DFT results

rev-vdW-DF2//r²SCAN+rVV10 gives the reaction O-[C4H12NSi]* + MoOF4 → O-MoOF3* + [C4H12NSi]F at a full inhibitor layer of bis(dimethylamino)dimethylsilane (bound by SiMe2(NMe2)2 + H* → SiC4H12N* + C2H7N; 2.1 per nm²) on amorphous SiO2 with 4.1 OH per nm² (1.45 nm² cell) (remark: not checked against measurements; one patch of a glass that a learned potential made; the slab has a lower form) a transition-state energy (relative to the separated reactants) of 1.15 eV, an activation barrier (from the adsorbed state) of 2.06 eV, a reaction energy (from the separated reactants to the adsorbed products) of 0.21 eV and a reaction energy (from the separated reactants to the separated products) of 0.15 eV.